Pd$_{7}$PtIn$_{2}$Al$_{2}$ (Pm), (100) surface; r2SCAN+rVV10; surface energy 1.8 J/m2
Ag$_{2}$MoO$_{4}$ (Fd-3m), (100) surface; r2SCAN (remark: may be polar); surface energy 0.8 J/m2
Ag$_{2}$Au$_{7}$Al$_{3}$O$_{6}$ (C2/m), (131) surface; r2SCAN; surface energy 0.9 J/m2
K3WS4 (Pnma), (011) surface; r2SCAN; surface energy 0.2 J/m2
Zr$_{6}$ReZn$_{5}$ (Cmmm), (010) surface; r2SCAN; surface energy 1.8 J/m2
CdZnSn$_{2}$N$_{4}$ (Pc), (010) surface; r2SCAN+rVV10; surface energy 1.7 J/m2
GdCd$_{7}$Zn$_{8}$AsTe$_{7}$Se$_{8}$ (Cm), (31-1) surface; r2SCAN+rVV10; surface energy 0.5 J/m2
stannite Ag$_{2}$ZnSnS$_{4}$, (112) surface; r2SCAN; surface energy 0.5 J/m2